DFT-r2SCAN gives Mg2Cu2Zn (C2/c) a real permittivity ε′ at 633 nm of -23 and an ε_2 at 633 nm of 17.

DFT-r2SCAN gives Ta2Nb4W (P-1) a real permittivity ε′ at 633 nm of -1.7 and an ε_2 at 633 nm of 18.

DFT-r2SCAN predicts that Ir2ZnB2 (I4/mmm) has a real permittivity ε′ at 633 nm of 9.7 and an ε_2 at 633 nm of 11.

DFT-r2SCAN gives Ag6Al (I4/mmm) a real permittivity ε′ at 633 nm of -11 and an ε_2 at 633 nm of 7.3.